| Formula | Symmetry | System | Method | Remark | Result | expt. |
|---|---|---|---|---|---|---|
| monoclinic Sc₂O₃ (scandia) | C2/m, #12 | - | r²SCAN | - | hole effective mass (harmonic mean over directions) 2.471 m₀ | - |
| CuSn2ZnO4 | P4mm | - | LDA | - | near-Fermi-level density of states (DOS, window half-width ≈ 0.2 eV) 0.270 states/eV per atom | - |
| tetragonal Pb₂HfTiO₆ | P4/mmm, #123 | under 3 GPa | r²SCAN | - | average volume per atom 13.0 Å³ per atom | - |
| ZrTiO4 | Cmmm | -2% biaxial strain in the (001) plane | GGA-PBE | - | unit-cell edge length a 6.574 Å; length of lattice vector b 6.644 Å; lattice parameter c 3.178 Å; calculated density 4.860 g/cm^3; average nearest-neighbour interatomic distance 1.987 Å; minimum distance from Ti to its nearest neighbors 1.938 Å | unstrained ZrTiO4 (orthorhombic, Pbcn): density = 5.15 g/cm³ (theoretical density from unit cell) |
| monoclinic BiSbAs₂O₈ | Pm, #6 | uniaxial [001] strain of +2% | rVV10 | - | unit-cell edge length a 4.788 Å; length of lattice vector b 7.237 Å; lattice parameter c 5.314 Å; calculated density 5.524 g/cm^3; average nearest-neighbour interatomic distance 1.792 Å; minimum distance from O to its nearest neighbors 1.701 Å | - |
| tetragonal Pb₃ZrNb₂O₉ | P4/mmm, #123 | - | GGA-PBEsol | - | heat of formation -2.24 eV per atom | - |
| hexagonal ordered Sn₀.₅Ge₀.₅ | P6₃mc, #186 | - | r²SCAN+SOC | doubtful: it includes the strain energy of another functional's geometry | heat of formation 0.05 eV per atom | - |
| Zn2SSe | P3m1 | -4.5% biaxial strain in the (0001) plane, other dimensions held | MACE-MPA-0 (machine-learned potential) | - | total energy per atom referenced to zero strain 47.28 meV per atom; mean in-plane stress (negative in compression) -8.458 GPa | - |
| cubic LuAu₂In | Fm3̄m, #225 | - | GGA-PBE | - | calculated density 13.62 g/cm^3; average nearest-neighbour interatomic distance 3.002 Å; unit-cell edge length a 6.934 Å; average Lu-site bond length (8 nearest neighbors) 3.002 Å | a = 6.822 Å (Heusler type, 298 K, cubic cell doubled relative to CsCl cell) |
| AlIn3Sb2Bi2 | Fmm2 | -1% uniaxial strain along [010] | GGA-PBE | - | unit-cell edge length a 9.683 Å; length of lattice vector b 9.584 Å; lattice parameter c 10.21 Å; calculated density 7.237 g/cm^3; average nearest-neighbour interatomic distance 2.954 Å; minimum distance from Al to its nearest neighbors 2.843 Å | - |
| TaSbO5 | Pm | - | PET-OMat-S (machine-learned potential) | - | average volume per atom 14.1 Å³ per atom | - |
| cubic NiPd | Pm3̄m, #221 | - | LDA | doubtful; without LO-TO splitting | top zone-centre optical mode 240 cm-1 | - |
| tetragonal SbAlP₂ | P4̄m2, #115 | - | GGA-PBEsol | - | calculated density 3.581 g/cm^3; average nearest-neighbour interatomic distance 2.447 Å; unit-cell edge length a 3.963 Å; lattice parameter c 6.221 Å; average Sb-site bond length (4 nearest neighbors) 2.688 Å | - |
| orthorhombic Mo₃VS₈ | Imm2, #44 | - | r²SCAN+D3(BJ) | - | largest V–ligand distance in the first coordination shell 2.359 Å | - |
| cubic germanium telluride | - | - | GGA-PBEsol | - | calculated density 6.492 g/cm^3; average nearest-neighbour interatomic distance 2.948 Å; unit-cell edge length a 5.895 Å; closest interatomic contact involving germanium 2.948 Å | density = 6.16 g/cm³ (cubic, 298 K), a = 5.986 Å (NaCl type) |
| monoclinic Pb₆CdZnSe₈ | P2/m, #10 | - | GLLB-SC | - | electron band mass 0.17 m₀ | - |
| HfPtGe2 | Pmn21 | +1% biaxial strain in the (001) plane | PET-OMAD-S (machine-learned potential) | - | total energy per atom referenced to zero strain 1.341 meV per atom; mean in-plane stress (negative in compression) 1.135 GPa | - |
| monoclinic ZrSnS₄ | P2/m, #10 | uniaxial [001] strain of -1% | PBE+D3(BJ) | - | lowest zone-center optical phonon frequency (negative if imaginary) 41.21 cm-1 | - |
| tetragonal YSc₂InN₄ | I4/mmm, #139 | - | GGA-PBEsol | - | calculated energy gap 0.61 eV | - |
| trigonal GaAlNP | P3m1, #156 | (0001) in-plane biaxial strain of -3% | LDA | without LO-TO splitting | top zone-centre optical mode 701 cm-1 | - |
| trigonal VSnSe₄ | P3m1, #156 | (0001) in-plane biaxial strain of -1% | PBE+D3(BJ) | - | unit-cell edge length a 3.608 Å; lattice parameter c 11.91 Å; calculated density 6.005 g/cm^3; average nearest-neighbour interatomic distance 2.603 Å; minimum distance from Se to its nearest neighbors 2.533 Å; largest Se–ligand distance in the first coordination shell 2.674 Å | - |
| 3R-molybdenum disulphide | - | under 1.5 GPa | HSE06@PBE | - | calculated energy gap 1.13 eV | - |
| GeSe (germanium selenide) | - | freestanding sheet, in-plane εxx = εyy = +3% | GGA-PBE | - | lowest zone-center optical phonon frequency (negative if imaginary) 73.02 cm-1 | - |
| tetragonal LiBeAs | P4/nmm, #129 | - | WC | - | heat of formation -0.49 eV per atom | - |
| orthorhombic TaVW₂ | Pmmm, #47 | - | LDA (VWN) | - | near-Fermi-level density of states (DOS, window half-width ≈ 0.2 eV) 0.894 states/eV per atom; average electron speed at the Fermi level 5.050 10⁵ m/s | - |
| monoclinic BaNi₂GeAs | C2/m, #12 | C2/m-ordered, unlike-pair fraction 56% | WC | - | calculated energy gap 0.00 eV | - |
| orthorhombic HfVN₂ | Pmmm, #47 | - | SevenNet-0 (machine-learned potential) | - | average volume per atom 10.5 Å³ per atom | - |
| monoclinic Ta₂VMn | P2/m, #10 | - | MACE-MPA-0 (machine-learned potential) | - | lowest zone-center optical phonon frequency (negative if imaginary) 101.7 cm-1 | - |
| Na2PdC2 | P-3m1 | - | BLYP | - | hole effective mass (harmonic mean over directions) 0.865 m₀ | - |
| tetragonal InAsAl₂N₄ | P4̄2m, #111 | - | GGA-PBEsol | - | calculated density 4.897 g/cm^3; average nearest-neighbour interatomic distance 1.972 Å; unit-cell edge length a 4.616 Å; lattice parameter c 4.771 Å; average As-site bond length (4 nearest neighbors) 2.128 Å | - |
| InF3 | R-3c | started as R32 | vdW-DF-C09 | - | heat of formation -2.53 eV per atom | formation enthalpy = -1189.9 kJ/mol, or -3.0831 eV/atom (298 K) |
| rhombohedral ordered In₀.₆Al₀.₄P | R3m, #160 | uniaxial [0001] strain of +1.6% | GGA-PBEsol | - | average volume per atom 23.5 Å³ per atom | - |